With r2SCAN, we obtain for Ca2NiPd3Sb4 [#115] a nearest-neighbour Pd–Sb distance of 2.60 angstrom, a nearest-neighbour Ni–Sb distance of 2.62 angstrom and a nearest-neighbour Ca–Ni distance of 3.37 angstrom.
With r2SCAN, we obtain for NbNi8Pt3 [#156] a nearest-neighbour Ni–Ni distance of 2.31 angstrom, a nearest-neighbour Ni–Pt distance of 2.68 angstrom and a nearest-neighbour Nb–Ni distance of 2.73 angstrom.